With PBE0-D3(BJ)//ωB97X-D3(BJ), we obtain for gas-phase dissociative attachment (e + Sn(NH$_{2}$)$_{2}$ → NH$_{2}$ + Sn(NH$_{2}$)⁻) (remark: not checked against measurements) a minimum energy thermochemically required for the reaction at 0 K of 2.50 eV.
With PBE0-D3(BJ)//ωB97X-D3(BJ), we obtain for dissociative electron ionisation of isolated AsH(SiH$_{3}$) to As(SiH$_{3}$)⁺ + H + 2e⁻ (cation rearranged) (remark: not checked against measurements) a minimum energy thermochemically required for the reaction at 0 K of 11.13 eV.
Calculations on the gas-phase dissociative ionization e⁻ + iPrCpH → iPrCp + H⁺ + 2 e⁻ (parent molecule: 1-isopropylcyclopentadiene) with r²SCAN-D4//ωB97X-D3(BJ) yield a minimum energy thermochemically required for the reaction at 0 K of 16.81 eV.
With B2GP-PLYP-D3(BJ)//ωB97X-D3(BJ), we obtain for PF$_{3}$⁻ formation from gaseous Ir(PF$_{3}$)$_{2}$ by electron-induced ion-pair dissociation, leaving Ir(PF$_{3}$)⁺ (remark: not checked against measurements; includes a large, rough spin-orbit shift) a minimum energy thermochemically required for the reaction at 0 K of 10.42 eV.
Calculations on the appearance of Br⁺ from gaseous CHBrI under electron impact (co-products: CHI + 2 e⁻) with ωB97M-V//ωB97X-D3(BJ) (remark: not checked against measurements; a ground state's spin is unsure) yield a minimum energy thermochemically required for the reaction at 0 K of 14.71 eV.
With B2GP-PLYP-D3(BJ)//ωB97X-D3(BJ), we obtain for the gas-phase dissociative ionization e⁻ + BBr3(NCMe) → BBr2(NCMe) + Br⁺ + 2 e⁻ (NCMe: acetonitrile) (remark: not checked against measurements) a minimum energy thermochemically required for the reaction at 0 K of 14.63 eV.
Calculations on the gas-phase dissociative electron attachment e⁻ + ReO3Br → ReO3⁻ + Br with ωB97M-V//ωB97X-D3(BJ) (remark: not checked against measurements) yield a minimum energy thermochemically required for the reaction at 0 K of -0.21 eV.
With r²SCAN-D4//ωB97X-D3(BJ), we obtain for the gas-phase ion-pair formation e⁻ + InH(OMe)2 → InH(OMe)⁻ + OCH3⁺ (rearranged) + e⁻ (remark: not checked against measurements) a minimum energy thermochemically required for the reaction at 0 K of 8.56 eV.
Calculations on the gas-phase dissociative ionization e⁻ + Si(CH2Ph)F3 → Si(CH2Ph)F2 + F⁺ + 2 e⁻ with B2GP-PLYP-D3(BJ)//ωB97X-D3(BJ) (remark: not checked against measurements) yield a minimum energy thermochemically required for the reaction at 0 K of 24.32 eV.
With PBE0-D3(BJ)//ωB97X-D3(BJ), we obtain for the gas-phase dissociative ionization e⁻ + MgCp(SH) → MgCp + SH⁺ + 2 e⁻ (remark: not checked against measurements) a minimum energy thermochemically required for the reaction at 0 K of 13.89 eV.
Calculations on the gas-phase electron-impact dissociative ionization e + Si(CF$_{3}$)Cl$_{3}$ → SiCl$_{3}$⁺ + CF$_{3}$ + 2e with r²SCAN-D4//ωB97X-D3(BJ) (remark: not checked against measurements) yield a minimum energy thermochemically required for the reaction at 0 K of 11.26 eV.
With PBE0-D3(BJ)//ωB97X-D3(BJ), we obtain for dissociative attachment (e + Bi(OH) → OH⁻ + Bi, gas phase) (remark: not checked against measurements) a minimum energy thermochemically required for the reaction at 0 K of 1.12 eV.
Calculations on the gas-phase ion-pair formation e⁻ + SiHMeCl2 → SiHMeCl⁺ + Cl⁻ + e⁻ with r²SCAN-D4//ωB97X-D3(BJ) (remark: not checked against measurements) yield a minimum energy thermochemically required for the reaction at 0 K of 8.52 eV.
Calculations on the formation of the Ni(NH$_{2}$)⁺/I⁻ ion pair in electron collisions with free NiI(NH$_{2}$) molecules with r²SCAN-D4//ωB97X-D3(BJ) (remark: not checked against measurements) yield a minimum energy thermochemically required for the reaction at 0 K of 7.81 eV.
With ωB97M-V//ωB97X-D3(BJ), we obtain for the gas-phase DEA reaction RhCl4 + e⁻ → RhCl3⁻ + Cl (remark: not checked against measurements; a ground state's spin is unsure) a minimum energy thermochemically required for the reaction at 0 K of -2.48 eV.
Calculations on the gas-phase dissociative ionization e⁻ + IrCp(PF3) → Ir(PF3)⁺ + Cp + 2 e⁻ with B2GP-PLYP-D3(BJ)//ωB97X-D3(BJ) (remark: not checked against measurements; a ground state's spin is unsure) yield a minimum energy thermochemically required for the reaction at 0 K of 11.76 eV.